{"compound": "rutile-phase GeO2 (space group P42/mnm) with 6.25% of the Ge atoms replaced by Zr (2.2×10²¹ cm⁻³)", "system": "periodic dopants in charge state q = 0, undoped lattice parameters from r2SCAN, w/o SOC", "method": "LAK on r²SCAN geometries", "remark": "not checked against measurements", "number of free carriers per dopant atom in the host bands": 0.00}
{"compound": "Si(100)-(2×1) with every dimer capped by one OH and one H, the OH groups aligned on one side of the row", "system": "C atom (in C6H19AlN3; bonded to 3 H and N; C-N 1.45 Å; one of 4 alike) of reacted Al(NMe2)3 (turned into C6H19AlN3 (with H from the slab, on O)), coverage = 0.85/nm2", "method": "PBEsol ΔSCF on r²SCAN+rVV10 geometries", "remark": "its lab check passed, but had no case like this; the surface is metastable, as it has a lower form; other products may be lower", "binding energy E_b of the carbon 1s level with respect to the vacuum level of the surface without adsorbates (calibrated to one measured line) [eV]": 290.19}
{"compound": "the reaction HCHO* → HCO* + H* on Si-terminated Mo5Si3(110)", "method": "harmonic transition-state theory on RPBE//rev-vdW-DF2", "log10 k_fwd (s⁻¹) at 200 °C": 6.8, "log10 k_fwd (s⁻¹) at 300 °C": 8.0, "log10 k_fwd (s⁻¹) at 400 °C": 8.8, "300 °C reverse rate constant per site at unit coverages, log10(k/s⁻¹)": 8.5, "log10 of the reaction probability per gas-surface collision at 300 °C": -1.3}
{"compound": "the gas-phase ion-pair formation e⁻ + GeHEt3 → GeHEt2⁻ + C2H5⁺ + e⁻", "method": "CCSD(T)//ωB97X-D3(BJ)", "remark": "not checked against measurements", "thermochemical threshold at 0 K [eV]": 10.01}
{"compound": "fluorine incorporated in place of oxygen in an amorphous oxide of In, Ga and Zn in the atomic ratio 3:1:2", "system": "in place of an O atom that had three In nearest neighbors at 2.09, 2.10 and 2.15 Å", "method": "HSE06 (relaxed in HSE06)", "remark": "a learned potential made the glass; not checked against measurements; one site in one model", "Fermi level, counted upwards from the conduction band minimum, at which the ion takes two electrons and parts into a neutral O vacancy and a distant ion (charge +1) [eV]": 0.75}
{"compound": "non-crystalline InGaZnO4", "system": "reaction In-O + H2S → In-SH + H-O of one molecule with one In-O bond, at one 2.23 Å bond picked for a low transition state, with the attacked In bonded to 6 O, and the leaving O to 1 Ga, 2 Zn and 1 In at angles of 95°, 123° and 126° to the bond", "method": "r²SCAN+rVV10", "remark": "this method missed its lab check on reaction energies; a learned potential made the glass; other bonds change too; the search is unsure in glasses with a metal; the molecule falls apart with no barrier", "net reaction energy E_rxn (reference: molecule in vacuum and empty glass matrix, negative values favorable) [eV]": -0.18}
{"compound": "Mg substituting for Al at the Σ5 (310)[001] symmetric tilt grain boundary in IrAl with the CsCl structure", "system": "one solute per 0.85 nm² of boundary area", "method": "DFT (PBEsol)", "remark": "not checked against measurements", "min E_seg vs. substitutional solute in bulk IrAl (E_seg < 0: segregation favored) [eV]": 0.03}
{"compound": "hexagonal BN", "system": "substitutional Si impurity at the B site complexed with a N vacancy (Si(B)–V(N)), at the measured lattice, charge +1, spin 1/2, about C2 symmetry, nucleus: B with 2 N at 1.41 to 1.42 Å, with the most spin, mean of 2 alike", "method": "r²SCAN on HSE06 geometries", "N↑ − N↓ in the atom's Voronoi cell [electrons]": 0.300}
{"compound": "amorphous Ga-Zn oxide (Ga:Zn = 2:1)", "system": "O atom (of a hydroxyl; neighbours Ga at 1.93 Å (which has 5 O), Zn at 2.08 Å (5 O), Zn at 2.16 Å (5 O); H at 0.973 Å; 0.97 Å from the defect) at interstitial H (charge +1; as a hydroxyl; nearest metals Zn at 2.4 Å, Ga at 2.4 Å, Ga at 2.5 Å, Zn at 2.6 Å and Ga at 2.7 Å)", "method": "r2SCAN meta-GGA", "remark": "not checked against measurements; a learned potential made the glass; without the cell's charged background, about 0.2 eV higher per unit of positive charge; with the core hole its sign may differ", "initial-state chemical shift of the O 1s binding energy from its mean in the defect-free film [eV]": 0.78, "initial-state O 1s core-level binding energy shift relative to the same atom in the defect-free structure [eV]": 1.88}
{"compound": "ZnO", "system": "substitutional Cu impurity at the Zn site complexed with a substitutional Na impurity at the Zn site (Cu(Zn)–Na(Zn)), charge-state-specific ground-state geometry", "method": "DD-r²SCAN", "remark": "not checked against measurements", "lowest principal elastic dipole moment at charge 0 (positive sign: defect expands the lattice) [eV]": 3.3, "intermediate principal elastic dipole component, charge 0 (sign convention: positive = expansive) [eV]": 3.3, "maximum eigenvalue of the elastic dipole tensor P_ij for q = 0 (positive = expansive) [eV]": 5.6}
{"compound": "O vacancy with added 2 H near the interface of amorphous Al2O3 on SnO(001)", "system": "at a depth of 2.7 Å in the SnO from interface 1", "method": "HISS", "remark": "one site in one model; includes a wider rearrangement of the stack; the passivant doesn't stay bonded at the defect; not checked against measurements", "passivation energy gain relative to 2 free H atoms (positive = bound), for charge +1 both with and without the added atoms [eV]": 4.40}
{"compound": "a-InGaZnO (In:Ga:Zn = 1:4:1)", "system": "O atom (bonded to 2 In and 2 Ga; to 1 In, 2 Ga and 1 Zn without the defect; 3.00 Å from the defect) at an O vacancy (charge 0; the missing O was bonded to 1 In and 2 Ga; nearest metals In at 1.2 Å, Ga at 1.6 Å, Ga at 3.2 Å, Ga at 3.3 Å and Ga at 3.4 Å)", "method": "LAK on r²SCAN geometries", "remark": "such values missed their lab check; a learned potential made the glass; includes a lasting rearrangement of the glass", "¹⁷O C_Q [MHz]": -4.48}
{"compound": "substitutional rhodium impurity on a host site 2.2 Å below the stepped (211) face of iridium", "method": "r²SCAN+rVV10 on rescaled rev-vdW-DF2 geometries", "remark": "the same calculation in rev-vdW-DF2 missed its lab check on pure metals", "ΔE_sub (Rh from Rh(s), Ir to Ir(s)) [eV]": -0.14, "segregation energy ΔE_seg referenced to a like site 4.6 Å beneath the surface (negative values favour this site) [eV]": -0.06}
{"compound": "Ni", "system": "Mo–vacancy pair (Mo(Ni)–V(Ni)), most stable configuration on the diffusion path", "method": "RPBE", "remark": "a rival form or path lies close; this method missed its lab check", "lowest eigenvalue of the elastic dipole tensor (positive for lattice expansion) [eV]": 0.5, "intermediate principal elastic dipole component (sign convention: positive = expansive) [eV]": 0.5, "maximum eigenvalue of the elastic dipole tensor P_ij (positive = expansive) [eV]": 0.6}
{"compound": "amorphous gallium-zinc oxide (1:5 Ga:Zn)", "system": "O atom (bonded to 4 Zn; to 5 Zn without the defect; 1.77 Å from the defect) at interstitial H (charge +1; as a hydroxyl; nearest metals Zn at 2.5 Å, Zn at 2.5 Å, Zn at 2.6 Å, Zn at 2.8 Å and Zn at 2.9 Å)", "method": "HSE06 on r²SCAN geometries", "remark": "such values missed their lab check; a learned potential made the glass; includes a lasting rearrangement of the glass; the sign means little, as η is near 1", "¹⁷O C_Q [MHz]": 3.71}
{"compound": "bare Pd(111)", "system": "ordered monolayer of the thiol C8H18S (R-SH → RS* + ½ H2, R = octyl), 4.36 molecules per nm², 2 per cell", "method": "r²SCAN+rVV10 on rev-vdW-DF2 geometries", "remark": "not checked against measurements; r2SCAN+rVV10's magnetism here may be an artefact", "ΔE_rxn per molecule (vs uncoated surface + gas, negative if favourable) [eV]": -2.34, "work function Φ of the uncoated substrate [eV]": 5.34}